Simulation summary

Pt3Rh3B2 (space group Cmcm, no. 63) by r2SCAN => Drude plasma frequency 4.60 eV, √⟨v_F²⟩ 4.07 ×10⁵ m/s, ρλ 10.9 ×10⁻¹⁶ Ω m², plasma frequency along the direction where it is lowest 3.20 eV, maximum plasma energy ħω_p 6.27 eV, ρλ product along the best axis 6.01 ×10⁻¹⁶ Ω m²
Sc2Ti4Ga3C3 (space group C2/c) by r2SCAN => Drude plasma frequency 2.78 eV, √⟨v_F²⟩ 3.55 ×10⁵ m/s, ρλ 23.1 ×10⁻¹⁶ Ω m², plasma frequency along the direction where it is lowest 1.59 eV, maximum plasma energy ħω_p 3.28 eV, ρλ product along the best axis 16.8 ×10⁻¹⁶ Ω m²
InNi2Sc (space group P6_3/mmc, no. 194) by r2SCAN => Drude plasma frequency 3.89 eV, √⟨v_F²⟩ 3.74 ×10⁵ m/s, ρλ 12.9 ×10⁻¹⁶ Ω m², plasma frequency along the direction where it is lowest 3.38 eV, maximum plasma energy ħω_p 4.75 eV, ρλ product along the best axis 9.17 ×10⁻¹⁶ Ω m²
IrLaGeP (space group P4/nmm, no. 129) by r2SCAN => Drude plasma frequency 3.06 eV, √⟨v_F²⟩ 4.63 ×10⁵ m/s, ρλ 25.1 ×10⁻¹⁶ Ω m², plasma frequency along the direction where it is lowest 2.95 eV, maximum plasma energy ħω_p 3.11 eV, ρλ product along the best axis 24.9 ×10⁻¹⁶ Ω m²